Computed values

| Compound | Symmetry | measured | Method | Result |
|---|---|---|---|---|
| Sr₃PbSeS₃ | P4/mmm, no. 123 | - | r2SCAN+rVV10 | density 4.82 g/cm³; energy above competing phases 20 meV/atom; cohesive energy 4.62 eV/atom |
| Ra2N | R-3m | - | optB86b-vdW | density 6.96 g/cm³; energy above competing phases -41 meV/atom; states at Fermi level 0.72 per eV per atom |
| D03 Fe₃Be | - | - | r2SCAN | density 6.75 g/cm³; cohesive energy 4.44 eV/atom; states at Fermi level 0.634 per eV per atom |
| AgCuZnSiTe₄ | Pc, no. 7 | - | r2SCAN | density 5.71 g/cm³; cohesive energy 2.98 eV/atom |
| Gd2CuO4 | I4/mmm | - | r2SCAN+U | density 8.20 g/cm³; energy above competing phases 8 meV/atom |
| BaC2 | Cmce | BaC2 (tetragonal, I4/mmm): density = 3.895 g/cm³ (X-ray) | r2SCAN | density 3.86 g/cm³; energy above competing phases 48 meV/atom; cohesive energy 5.84 eV/atom |
| E-phase TiNiSi | - | - | r2SCAN | density 5.75 g/cm³; energy above competing phases -81 meV/atom; cohesive energy 5.54 eV/atom; states at Fermi level 0.12 per eV per atom |
| half-Heusler TaIrGe | - | - | r2SCAN | density 13.82 g/cm³; energy above competing phases -190 meV/atom; cohesive energy 7.02 eV/atom |
| HfSi2 | P6222 | HfSi2 (Cmcm): density = 7.98 g/cm³ | r2SCAN | density 8.11 g/cm³; energy above competing phases 112 meV/atom; cohesive energy 5.69 eV/atom; states at Fermi level 0.33 per eV per atom |
| AlBS₃ | Cc, no. 9 | - | r2SCAN | density 2.27 g/cm³; energy above competing phases 104 meV/atom; cohesive energy 4.50 eV/atom |
| RbKHfTaON₃ | R3m, no. 160 | - | r2SCAN | density 7.75 g/cm³; energy above competing phases 116 meV/atom; cohesive energy 5.66 eV/atom |
| cesium niobium molybdenum telluride Cs₃Nb₃MoTe₈ | P6₃/mmc, no. 194 | - | r2SCAN+rVV10 | density 6.36 g/cm³; energy above competing phases 97 meV/atom; cohesive energy 3.96 eV/atom |
| Tl4TiSnO6 | P21/c | - | r2SCAN+U | density 8.77 g/cm³; energy above competing phases 36 meV/atom |
| intermetallic Sc₄MgHfOs₄ | P4/mmm, no. 123 | - | r2SCAN | density 10.51 g/cm³; energy above competing phases 13 meV/atom; cohesive energy 6.11 eV/atom; states at Fermi level 0.59 per eV per atom |
| scandium zirconium nitride ScZrN₂ | P4₂/mmc, no. 131 | - | r2SCAN | density 5.83 g/cm³; energy above competing phases -6 meV/atom; cohesive energy 6.93 eV/atom; states at Fermi level 0.23 per eV per atom |
| vanadium cobalt germanide VCoGe | F-43m, no. 216 | - | r2SCAN | density 7.41 g/cm³; energy above competing phases -95 meV/atom; cohesive energy 4.80 eV/atom |